Simulation summary

Crystal, Symmetry, System, Method, Remark, Calculated smallest direct gap [eV]
trigonal ZnCd5S3Se3, P3m1, -0.5% biaxial strain in the (0001) plane, r2SCAN, -, 1.121
GST124, -, two-dimensional (2D) nanosheet, HSE06@PBE, "doubtful: differences from other cells or methods may come from unequal k-meshes, smearings or other settings", 0.862
tetragonal MgBa2Cl4I2, I4/mmm, at 1.5 GPa, HSE06@PBE, -, 4.694
Sr3O2Se, P-3m1, -, HSE06@PBE, -, 2.897